DFT results

transition-state theory on optB88-vdW//r2SCAN+rVV10 gives the reaction O-H* + Hf(NMe2)4 → O-Hf(NMe2)3* + HNMe2 (Hf(NMe2)4 = tetrakis(dimethylamido)hafnium) at a full inhibitor layer of butanethiol (bound by BuSH + OH* → C4H9S* + H2O; 3.1 per nm²), less one molecule per cell, on amorphous Ta2O5 film surface with an areal OH density of 4.7/nm² (at a gas pressure of 10 Pa, in a 1.27 nm² simulation cell) (remark: not checked against measurements; an upper limit; one patch of a glass that a learned potential made; other bonds change too; the slab has a lower form; with estimated vibrations) a log₁₀ of the net reaction rate per surface site (s⁻¹) at 150 °C, side reactions ignored of 4.1, a log₁₀ of the net reaction rate per surface site (s⁻¹) at 250 °C, side reactions ignored of 4.1 and a log₁₀ of the net reaction rate per surface site (s⁻¹) at 350 °C, side reactions ignored of 4.0.
transition-state theory on optB88-vdW//r2SCAN+rVV10 gives the reaction N-H* + HfCp2Cl2 → N-Hf(C5H5)Cl2* + CpH (with that N pulled off the surface, so that the unit has no bond to the surface; HfCp2Cl2 = dichlorobis(cyclopentadienyl)hafnium) on AlN(0001) with θ(NH2) = 0.75 and θ(NH3) = 0.25 per top-layer Al atom (at a gas pressure of 10 Pa, in a 1.00 nm² simulation cell) (remark: r2SCAN+rVV10 missed its lab check on sticking probabilities; a higher saddle may lie on the way; a lower path may exist; a product has no bond to the surface, and might desorb; the polar slab has an unscreened field; with estimated vibrations) a log₁₀ of the net reaction rate per surface site (s⁻¹) at 150 °C, side reactions ignored of -23.3, a log₁₀ of the net reaction rate per surface site (s⁻¹) at 250 °C, side reactions ignored of -19.1, a log₁₀ of the net reaction rate per surface site (s⁻¹) at 350 °C, side reactions ignored of -16.2 and a log₁₀ of the net reaction rate per surface site (s⁻¹) at 450 °C, side reactions ignored of -14.1.
transition-state theory on rev-vdW-DF2//r2SCAN+rVV10 gives the reaction Ru(tmm)(CO)3 → Ru(tmm)(CO)2* + CO* (Ru(tmm)(CO)3 = tricarbonyl(trimethylenemethane)ruthenium) at a full inhibitor layer of pyridine (bound by pyridine → C5H4N* + ½ H2; 4.5 per nm²) on bare TiN(100) (1.78 nm² cell, gas at 10 Pa) (remark: not checked against measurements; a by-product's leaving isn't counted; an unconfirmed saddle; its electronic state is in doubt; the product can fall back, so it assumes a further step that takes 1 s; the top may be a constrained point on the way into the layer; with estimated vibrations) a log₁₀ of the net reaction rate per surface site (s⁻¹) at 150 °C, side reactions ignored of -26.7, a log₁₀ of the net reaction rate per surface site (s⁻¹) at 250 °C, side reactions ignored of -24.2 and a log₁₀ of the net reaction rate per surface site (s⁻¹) at 350 °C, side reactions ignored of -22.5.
transition-state theory on rev-vdW-DF2//r2SCAN+rVV10 predicts that the reaction Mo(CO)5* + H2 → Mo(CO)5(H2) (which leaves the surface) on β-Si3N4(0001) with 6.0 OH and 6.0 NH per nm², carrying the product of Mo(CO)6 → Mo(CO)5* + CO (at a gas pressure of 10 Pa, in a 1.50 nm² simulation cell) (remark: not checked against measurements; the saddle may be that of another motion; the slab has a lower form) has a log₁₀ of the net reaction rate per surface site (s⁻¹) at 150 °C, side reactions ignored of -2.7, a log₁₀ of the net reaction rate per surface site (s⁻¹) at 250 °C, side reactions ignored of -1.3, a log₁₀ of the net reaction rate per surface site (s⁻¹) at 350 °C, side reactions ignored of -0.4 and a log₁₀ of the net reaction rate per surface site (s⁻¹) at 450 °C, side reactions ignored of 0.4.
transition-state theory on optB88-vdW//r2SCAN+rVV10 gives the reaction AlMe3 → AlMe2* + Me* (AlMe3 = trimethylaluminium) at a full inhibitor layer of aniline (bound by aniline → C6H6N* + ½ H2; 1.9 per nm²), less one molecule per cell, on bare ruthenium(0001) (at a gas pressure of 10 Pa, in a 1.57 nm² simulation cell) (remark: not checked against measurements; other bonds change too; with estimated vibrations) a log₁₀ of the net reaction rate per surface site (s⁻¹) at 150 °C, side reactions ignored of 4.5, a log₁₀ of the net reaction rate per surface site (s⁻¹) at 250 °C, side reactions ignored of 4.4 and a log₁₀ of the net reaction rate per surface site (s⁻¹) at 350 °C, side reactions ignored of 4.1.
transition-state theory on rev-vdW-DF2//r2SCAN+rVV10 gives the reaction pyrrole → NC4H4* + H* (by N-H scission) on bare copper(111) (at a gas pressure of 10 Pa, in a 0.88 nm² simulation cell) (remark: this method missed its lab check on sticking probabilities; assumes that the H is carried off) a log₁₀ of the net reaction rate per surface site (s⁻¹) at 150 °C, side reactions ignored of -4.4, a log₁₀ of the net reaction rate per surface site (s⁻¹) at 250 °C, side reactions ignored of -3.4, a log₁₀ of the net reaction rate per surface site (s⁻¹) at 350 °C, side reactions ignored of -2.7 and a log₁₀ of the net reaction rate per surface site (s⁻¹) at 450 °C, side reactions ignored of -2.2.
transition-state theory on r2SCAN+rVV10 gives the reaction HfCp2Cl2 → HfC10H10Cl* + Cl* (HfCp2Cl2 = dichlorobis(cyclopentadienyl)hafnium) on amorphous HfO2 film surface with an areal OH density of 6.7/nm² (at a gas pressure of 10 Pa, in a 1.19 nm² simulation cell) (remark: this method missed its lab check on sticking probabilities; one patch of a glass that a learned potential made; the product can fall back, so it assumes a further step that takes 1 s; the saddle covers only part of the step; with estimated vibrations) a log₁₀ of the net reaction rate per surface site (s⁻¹) at 150 °C, side reactions ignored of -1.6, a log₁₀ of the net reaction rate per surface site (s⁻¹) at 250 °C, side reactions ignored of -1.5, a log₁₀ of the net reaction rate per surface site (s⁻¹) at 350 °C, side reactions ignored of -3.6 and a log₁₀ of the net reaction rate per surface site (s⁻¹) at 450 °C, side reactions ignored of -5.1.
transition-state theory on r2SCAN+rVV10 gives the reaction Mo(CO)6 → Mo(CO)5* + CO* at a full inhibitor layer of 3-hexyne (bound by hexyne → C6H9* + ½ H2; 3.4 per nm²) on bare tungsten(110) (at a gas pressure of 10 Pa, in a 1.48 nm² simulation cell) (remark: not checked against measurements; a structure isn't fully relaxed; from a constrained structure, not a true saddle; other bonds change too; the product can fall back, so it assumes a further step that takes 1 s; with estimated vibrations) a log₁₀ of the net reaction rate per surface site (s⁻¹) at 150 °C, side reactions ignored of -20.8, a log₁₀ of the net reaction rate per surface site (s⁻¹) at 250 °C, side reactions ignored of -19.0 and a log₁₀ of the net reaction rate per surface site (s⁻¹) at 350 °C, side reactions ignored of -18.4.
transition-state theory on ωB97M-V//r2SCAN+rVV10 gives the reaction C4H10O3P* + H2O → BuPO3H2 + OH* at a full inhibitor layer of butylphosphonic acid (bound by BuPO3H2 + OH* → PC4H10O3* + H2O; 3.4 per nm²) on amorphous SiO2 film surface with an areal OH density of 4.1/nm² (at a gas pressure of 10 Pa, in a 1.45 nm² simulation cell) (remark: r2SCAN+rVV10 missed its lab check on layers' densities and losses; one patch of a glass that a learned potential made; the loss may only thin the layer; the saddle covers only part of the step; the slab has a lower form; the top comes before the co-reactant splits) a log₁₀ of the net reaction rate per surface site (s⁻¹) at 150 °C, side reactions ignored of -6.2, a log₁₀ of the net reaction rate per surface site (s⁻¹) at 250 °C, side reactions ignored of -4.8, a log₁₀ of the net reaction rate per surface site (s⁻¹) at 350 °C, side reactions ignored of -3.9 and a log₁₀ of the net reaction rate per surface site (s⁻¹) at 450 °C, side reactions ignored of -3.2.
transition-state theory on HSE06-D3(BJ)//r2SCAN+rVV10 predicts that the reaction O-[C3H9Si]* + WCl5 → O-WCl4* + [C3H9Si]Cl at a full inhibitor layer of (dimethylamino)trimethylsilane (bound by SiMe3(NMe2) + H* → SiC3H9* + C2H7N; 2.7 per nm²), less one molecule per cell, on amorphous Al2O3 film surface with an areal OH density of 7.2/nm² (at a gas pressure of 10 Pa, in a 1.11 nm² simulation cell) (remark: not checked against measurements; one patch of a glass that a learned potential made; the slab has a lower form; with estimated vibrations) has a log₁₀ of the net reaction rate per surface site (s⁻¹) at 250 °C, side reactions ignored of -2.4, a log₁₀ of the net reaction rate per surface site (s⁻¹) at 400 °C, side reactions ignored of -1.0 and a log₁₀ of the net reaction rate per surface site (s⁻¹) at 550 °C, side reactions ignored of -1.0.
transition-state theory on r2SCAN+rVV10 gives the reaction InMe3 → InMe2* + Me* (InMe3 = trimethylindium) at a full inhibitor layer of aniline (bound by aniline → C6H6N* + ½ H2; 2.6 per nm²) on bare molybdenum(110) (at a gas pressure of 10 Pa, in a 1.54 nm² simulation cell) (remark: not checked against measurements; an unconfirmed saddle; the product can fall back, so it assumes a further step that takes 1 s; with estimated vibrations) a log₁₀ of the net reaction rate per surface site (s⁻¹) at 150 °C, side reactions ignored of -26.7, a log₁₀ of the net reaction rate per surface site (s⁻¹) at 250 °C, side reactions ignored of -24.4 and a log₁₀ of the net reaction rate per surface site (s⁻¹) at 350 °C, side reactions ignored of -22.8.
transition-state theory on rev-vdW-DF2//r2SCAN+rVV10 gives the reaction HfI4 → HfI3* + I* on bare cubic TaN(100), distorted (at a gas pressure of 10 Pa, in a 1.54 nm² simulation cell) (remark: this method missed its lab check on sticking probabilities; a structure isn't fully relaxed; its electronic state is in doubt; the ideal slab's distortion is peculiar to this cell; the product can fall back, so it assumes a further step that takes 1 s; the product is barely a minimum) a log₁₀ of the net reaction rate per surface site (s⁻¹) at 150 °C, side reactions ignored of -7.4, a log₁₀ of the net reaction rate per surface site (s⁻¹) at 250 °C, side reactions ignored of -5.8, a log₁₀ of the net reaction rate per surface site (s⁻¹) at 350 °C, side reactions ignored of -4.8 and a log₁₀ of the net reaction rate per surface site (s⁻¹) at 450 °C, side reactions ignored of -4.0.